Simulation summary

BEEF-vdW predicts that a neutral vacancy on the In sublattice (site 2 of 5) in trigonal In5GaSe6 (P3m1, trigonal) (36-atom cell, chemical potentials of the pure elements) (remark: doubtful: it includes the strain energy of another functional's geometry) has a formation energy E_f of 2.2 eV.
DFT (r2SCAN) predicts that a neutral vacancy on the Mg sublattice (next to 7 Mg and 3 Pd) in triclinic SrMg9Pd3 (P-1, triclinic) (26-atom cell, chemical potentials of the pure elements) (remark: doubtful: it includes the strain energy of another functional's geometry) has a formation energy E_f of 1.1 eV.
hybrid DFT (HSE06) gives a neutral O vacancy (site 8 of 8) in Cd4Sn5GeO16 (P-1) (26-atom cell, from the pure elements) a formation energy E_f of 2.9 eV.
HSE06+D3(BJ) predicts that a neutral vacancy on the S sublattice (site 6 of 6) in monoclinic HfSnS3Te (Cm, monoclinic) (24-atom cell, chemical potentials of the pure elements) (remark: doubtful: it includes the strain energy of another functional's geometry) has a formation energy E_f of 5.1 eV.
DFT (r2SCAN) gives a neutral vacancy on the C sublattice in hexagonal V4AuAlC2 (P-6m2, hexagonal) (32-atom cell, chemical potentials of the pure elements) a formation energy E_f of 2.9 eV.
DFT (r2SCAN) gives a neutral V vacancy (12-fold site) in V (Pm-3n) (32-atom cell, from the pure elements) a formation energy E_f of 2.7 eV.
revTPSS predicts that a neutral Sb vacancy in Ag6SnSb (P4/mmm) (32-atom cell, from the pure elements) (remark: doubtful: it includes the strain energy of another functional's geometry) has a formation energy E_f of 1.7 eV.
WC predicts that a neutral vacancy on the W sublattice (next to 4 Ta and 4 W) in rhombohedral Ta2W3 (R-3m, rhombohedral) (Ta-rich case, periodic cell with 35 atoms) (remark: doubtful: it includes the strain energy of another functional's geometry) has a formation energy E_f of 4.3 eV.
r²SCAN+rVV10 gives neutral La on the Sr site (site 2 of 2) in monoclinic NaSr2LaS4 (P2/m, monoclinic) (32-atom cell, chemical potentials of the pure elements) a formation energy E_f of -0.1 eV.
PET-OMat-S (machine-learned potential) gives a neutral vacancy on the Pd sublattice in orthorhombic La2PdAs (Cmcm, orthorhombic) (32-atom cell, chemical potentials of the pure elements) a formation energy E_f of 1.8 eV.
PET-OMat-S (machine-learned potential) gives a neutral In vacancy in InAl2NP2 (Imm2) (30-atom cell, from the pure elements) a formation energy E_f of 3.8 eV.
hybrid DFT (HSE06) predicts that a neutral Se vacancy (next to 1 Sn and 2 Ti) in a sheet of ZrTi2SnSe8 (24-atom cell, from the pure elements) (remark: doubtful: it includes the strain energy of another functional's geometry) has a formation energy E_f of 0.9 eV.
DFT (r2SCAN) predicts that a neutral vacancy on the Zr sublattice in tetragonal Zr4FeGa (P4/mcc, tetragonal) (24-atom cell, chemical potentials of the pure elements) has a formation energy E_f of 2.9 eV.
MS-B86bl gives a neutral vacancy on the Zr sublattice (14-fold site) in hexagonal Zr6MnIn2 (P-62m, hexagonal) (27-atom cell, chemical potentials of the pure elements) (remark: doubtful: it includes the strain energy of another functional's geometry) a formation energy E_f of 3.0 eV.
DFT (r2SCAN) gives a neutral vacancy on the F sublattice (site 3 of 3) in triclinic Cs3YF6 (P-1, triclinic) (30-atom cell, chemical potentials of the pure elements) a formation energy E_f of 6.5 eV.
optB88-vdW predicts that a neutral vacancy on the Nb sublattice in tetragonal NiNbO4 (I41md, tetragonal) (36-atom cell, chemical potentials of the pure elements) (remark: doubtful: it includes the strain energy of another functional's geometry) has a formation energy E_f of 14.0 eV.